Computed values

scheelite-type sodium perrhenate / HSE06 / calculated least direct gap 5.14 eV
zinc blende cadmium sulfide / HSE06 / calculated least direct gap 2.14 eV; vs experimental value: band gap = 2.5 eV (β, zincblende)
NaBaTeF (P4/nmm) / HSE06 / calculated least direct gap 3.55 eV
ZnBeTe2 (I-42d) / HSE06 / calculated least direct gap 2.83 eV
K2CaP2O6 (C2/m) / HSE06 / calculated least direct gap 7.21 eV
argyrodite Li6O(PO4)Br / HSE06 / calculated least direct gap 7.06 eV
Ba3Bi2TeO9 (#165) / HSE06 / calculated least direct gap 3.26 eV
CsAuTe (Pmma) / HSE06+D3 / calculated least direct gap 1.76 eV / calculated band gap with spin-orbit coupling 1.61 eV / density 6.83 g/cm³ / energy above competing phases 6 meV/atom
BaSc2Si3O10 (#11) / HSE06 / calculated least direct gap 6.88 eV / calculated band gap with spin-orbit coupling 6.84 eV
KIrSe2 (#164) / HSE06 / calculated least direct gap 2.19 eV / calculated band gap with spin-orbit coupling 1.97 eV
RbBr4 (#1) / r²SCAN+rVV10 / calculated least direct gap 2.09 eV
Cs2HfO3 (#63) / HSE06 / calculated least direct gap 5.40 eV / density 6.27 g/cm³ / energy above competing phases -59 meV/atom
Cu4TiS4 (I-42m) / HSE06 / calculated least direct gap 2.74 eV
Sr5Bi2O2 (P4/mmm) / HSE06 / calculated least direct gap 1.19 eV
rubidium niobate (RbNbO3) (#160), spin-restricted / r2SCAN / calculated least direct gap 3.86 eV
BaSe2S (#4) / HSE06 / calculated least direct gap 2.08 eV
Na2OsO4 (P-62m) / HSE06 / calculated least direct gap 1.92 eV / calculated band gap with spin-orbit coupling 1.78 eV
CaZrN2 (#166) / HSE06 / calculated least direct gap 2.13 eV
RaMn2As2 (#139) / HSE06 / calculated least direct gap 1.39 eV
YZr4O9 (#1) / HSE06 / calculated least direct gap 1.07 eV
chalcopyrite cadmium silicon phosphide / HSE06 / calculated least direct gap 2.01 eV; vs experimental value: smallest direct gap = 2.71 eV (chalcopyrite, 90 K, thermoreflectance)
Gd5Y3O12 (#24) / HSE06 / calculated least direct gap 5.33 eV / calculated band gap with spin-orbit coupling 5.28 eV
RbNaO (P4/nmm) / HSE06 / calculated least direct gap 3.80 eV
alpha-quartz-type beryllium fluoride / HSE06 / calculated least direct gap 11.05 eV